Computed values

r²SCAN+D3(BJ) run on Se4 Sn3 Te2 (P3m1), at p = 1 GPa finished: volume per atom = 27 A^3/atom
PBEsol run on Ag1 S2 Y1 (P2/m) finished: volume per atom = 22 A^3/atom
r²SCANh+SOC run on Cl2 I1 Na1 (P6₃/mmc) finished: volume per atom = 32 A^3/atom
BEEF-vdW run on Al1 Ga1 In2 S4 (P1) finished: volume per atom = 28 A^3/atom